ordered Bi2Se2.5S0.5 in #12 by r2SCAN+rVV10 => ΔH_f -0.35 eV per atom
BaNiO3-type BaS3Ti, conduction electrons by r2SCAN + spin-orbit coupling (remark: The undoped crystal's own electrons and holes change the coefficient by 10 μV/K or more up to 10²⁰ per cm³ at 300 K, up to 10²⁰ at 600 K and up to 10²⁰ at 900 K, and the second set's often at heavier doping and lower temperature too. Those values hang on the overlap, and on giving electrons and holes the same relaxation time. r2SCAN can close a real gap. HSE06 gives these bands a gap of 0.17 eV) => maximum PF/τ at 300 K 8.4 ×10¹⁰ W/(m K² s), maximum PF/τ at 600 K 20 ×10¹⁰ W/(m K² s), maximum PF/τ at 900 K 23 ×10¹⁰ W/(m K² s)
Ge2Na2S6Zn in #9 by HSE06 => optical dielectric constant 4.26, refractive index 2.06, optical anisotropy Δn 0.113, electronic zero-frequency reflectivity R(0) 0.120, electronic polarizability 31.9 Å³ per formula unit
MgSb2F12 in P-1, holes by HSE06 + spin-orbit coupling (remark: The holes are so heavy that they may hop rather than move in bands, which the calculation assumes) => thermoelectric power (TEP) at 600 K with doping of 1e+18 per cubic centimetre 864 uV/K, thermoelectric power (TEP) at 600 K with doping of 1e+19 per cubic centimetre 666 uV/K, thermoelectric power (TEP) at 600 K with doping of 1e+20 per cubic centimetre 468 uV/K, thermoelectric power (TEP) at 600 K with doping of 1e+21 per cubic centimetre 273 uV/K
NaYS2 in R-3m, holes by r2SCAN + spin-orbit coupling => thermoelectric power (TEP) at 900 K with doping of 1e+18 per cubic centimetre 777 uV/K, thermoelectric power (TEP) at 900 K with doping of 1e+19 per cubic centimetre 579 uV/K, thermoelectric power (TEP) at 900 K with doping of 1e+20 per cubic centimetre 382 uV/K, thermoelectric power (TEP) at 900 K with doping of 1e+21 per cubic centimetre 194 uV/K
AcITl in #166 by r2SCAN+rVV10 => rms vibrational amplitude of thallium in the c direction at 298 K 0.124 Å, square root of the mean-square displacement (MSD) of Tl along an axis normal to c at 298 K 0.108 Å, rms vibrational amplitude of actinium in the c direction at 298 K 0.121 Å, square root of the mean-square displacement (MSD) of Ac along an axis normal to c at 298 K 0.106 Å, rms vibrational amplitude of iodine in the c direction at 298 K 0.127 Å, square root of the mean-square displacement (MSD) of I along an axis normal to c at 298 K 0.140 Å
Se6SnSr5 in #12, temp. 300 K by r2SCAN+rVV10 => κ_lat (a axis) 3.3 W m⁻¹ K⁻¹, b-axis lattice thermal conductivity 3.1 W m⁻¹ K⁻¹, c-axis lattice thermal conductivity 3.4 W m⁻¹ K⁻¹
CeP5 in #11 by r²SCAN => net magnetization 0.00 μB/atom
CuAu-ordered Ga0.5Al0.5As by r²SCAN => Fröhlich polaron constant α of conduction electrons 0.134, electron polaron stabilization energy 5.4 meV, polaron-renormalized electron effective mass 0.17 m_e, valence-band Fröhlich constant 0.224, binding energy of the hole polaron 9.0 meV, average longitudinal optical (LO) phonon energy 40 meV
Br4Nb in #12 by r2SCAN+rVV10 => mass-specific isochoric heat capacity at 298 K 0.289 J g⁻¹ K⁻¹
Lu7O12Y in #24 by r²SCAN => refractive index n_a (E ∥ a) 1.965, index of refraction for b-polarized light 1.963, n_c 1.965
AgCa2O6Sb in #11 by r²SCAN (remark: without LO-TO splitting) => highest optical phonon frequency at Γ 726 cm-1
SrMg3(P2O7)2 in P21/c by r²SCAN => one-dimensional rms displacement of Sr atoms at 298 K 0.089 Å, one-dimensional rms displacement of Mg atoms at 298 K 0.077 Å, one-dimensional rms displacement of P atoms at 298 K 0.065 Å, one-dimensional rms displacement of O atoms at 298 K 0.085 Å
Sb8Te9 in #166 by r2SCAN+rVV10 => centroid of the Sb-projected phonon DOS 91 cm-1, centroid of the Te-projected phonon DOS 89 cm-1
β-NTa2, temp. 600 K by r²SCAN (remark: metallic, and in good metals electrons carry most of the heat; by r2SCAN, their part is 25 W/(m K) at 300 K; the lattice part leaves out scattering by electrons, so may be too high) => κ_lat (a axis) 18 W m⁻¹ K⁻¹, b-axis lattice thermal conductivity 18 W m⁻¹ K⁻¹, c-axis lattice thermal conductivity 13 W m⁻¹ K⁻¹
AgInS4Si in #82 by r²SCAN (remark: without LO-TO splitting) => highest optical phonon frequency at Γ 525 cm-1